First-principles data

LiAlGeO4 (No. 74)
functional: r²SCAN
density: 4.35 g/cm³
energy above competing phases: 8 meV/atom
cohesive energy: 5.42 eV/atom

TlPbBr2Cl (No. 63)
functional: r2SCAN+rVV10
density: 6.18 g/cm³
energy above competing phases: 19 meV/atom
cohesive energy: 3.08 eV/atom

Li5TmMg2Ir2 (No. 166)
functional: r²SCAN
remark: 4f moments left out
net moment: 0.00 μB per atom

Ag5Zn2Fe3O10 (No. 12), element: Fe
functional: PBEsol+U+V
mean U by linear response: 7.79 eV
mean V to the ligands by linear response: 1.19 eV
d share of the valence-band top by PBEsol+U+V: 38 %

La3VO5(OH)3 (P21/m)
functional: r2SCAN+U+rVV10
density: 5.35 g/cm³
energy above competing phases: -5 meV/atom

wolframite-type gallium orthoniobate
functional: PBEsol
rise of pressure for each kelvin at fixed volume and 300 K by PBEsol: 3.38 MPa/K

TiMoNi2B2 (No. 11)
functional: r²SCAN
shear modulus: 167 GPa
Young's modulus: 417 GPa

CuMgNi3O5 (No. 12)
functional: r2SCAN+rVV10
energy of formation: -1.47 eV per atom

YNb4N5 (No. 166)
functional: r²SCAN
bulk modulus: 294 GPa

Pb2Mg(BO3)2 (No. 166)
functional: DD-r2SCANH with spin-orbit coupling
excess of the least direct gap over the band gap by DD-r2SCANH: 0.35 eV

K2CoO3 (No. 63)
functional: HSE06
volume: 18.2 Å³ per atom

Fe3Te (No. 59)
functional: r²SCAN
density: 6.96 g/cm³
energy above competing phases: 69 meV/atom
cohesive energy: 4.06 eV/atom
states at Fermi level: 0.49 per eV per atom